The neutral point defect v_Pd in intermetallic V3Mo2Pd [#123] (24 atoms/cell) was studied in vdW-DF-cx, where its near-Fermi-level density of states (DOS, window half-width ≈ 0.4 eV) equals 1.010 states/eV per atom.
Se substituting for As (site 2 of 2) in Ba2GeAs2 [P21/c] (1 in 16) was studied in DFT (r2SCAN), where its lattice parameter a equals 8.780 angstrom, its cell parameter along the b axis equals 9.780 angstrom, its lattice constant c equals 7.731 angstrom, its average nearest-neighbor distance at the doped site equals 2.554 angstrom and its per-atom volume change ΔV/V_0 equals 0.112 %.
The (010) surface of Y6Rh5Cu [Cmmm] (14.3 Å film) was studied in hybrid DFT (HSE06), where its near-Fermi-level density of states (DOS, window half-width ≈ 0.2 eV) equals 0.520 states/eV per atom.
Measurements on MgCl2 (R-3m) find a = 3.632, c = 17.795 Å and a density of 2.33 g/cm³ (298 K). Within HSE06+D3, alpha-MgCl2 is found to have a lattice parameter a of 3.631 angstrom, a lattice constant c of 18.03 angstrom, a theoretical density of 2.304 g/cm3, an average nearest-neighbor distance of 2.499 angstrom and an average interlayer spacing of 6.011 angstrom.